Computed values

GGA-PBEsol run on NaAcFeH₆ [P3m1], neutral Na_Fe, 54 atoms/cell finished: net spin moment of the cell = 1 μB, largest spin moment on one atom = 0.277 μB
SevenNet-0 (machine-learned potential) run on BeSiAs₂ [Pmn2₁] finished: volume = 19.3 Å³ per atom
MACE-MPA-0 (machine-learned potential) run on Zr₂NbBi [P4/mmm] finished: elastic constant C44 = 43.05 GPa, Poisson's ratio (Hill average) = 0.298, longitudinal speed of sound in a polycrystal = 3.844 km/s, transverse speed of sound in a polycrystal = 2.061 km/s, elastic Debye temperature = 243.7 K
HISS run on SnTiO₃, neutral Sn_Ti in a sheet, 30 atoms/cell finished: electron affinity = 2.77 eV